{"formula": "monoclinic Ta3Mo2WB6", "sg": "C2", "xc": "PET-OMat-S (machine-learned potential)", "transverse acoustic velocity vT in polycrystalline form [km s⁻¹]": 3.893, "Debye temperature from elastic wave velocities [K]": 579.5}
{"formula": "orthorhombic Na2CaCl4", "sg": "Cmmm", "xc": "BEEF-vdW", "transverse acoustic velocity vT in polycrystalline form [km s⁻¹]": 2.320, "Debye temperature from elastic wave velocities [K]": 255.7}
{"formula": "Sr4PbTe4Se", "sg": "Cm", "xc": "SevenNet-l3i5 (machine-learned potential)", "transverse acoustic velocity vT in polycrystalline form [km s⁻¹]": 1.758, "Debye temperature from elastic wave velocities [K]": 175.8}
{"formula": "cubic Ta6NiPt", "sg": "Pm-3", "xc": "BEEF-vdW", "transverse acoustic velocity vT in polycrystalline form [km s⁻¹]": 2.472, "Debye temperature from elastic wave velocities [K]": 318.9}